Calculated properties

| crystal | space group | system | theory | volume per atom [Å3/atom] |
|---|---|---|---|---|
| W₃MoSe₄Te₄ | P3m1 | - | rev-vdW-DF2 | 22.9 |
| intermetallic Cd₂Bi | P6₃/mmc | - | PET-OMAD-S (machine-learned potential) | 25.0 |
| zirconium disulfide | Fm3̄m | - | r²SCAN | 20.4 |
| Ge₃Si₃N₈ | P3 | +1% biaxial strain in the (11-20) plane | PET-OMAD-S (machine-learned potential) | 11.6 |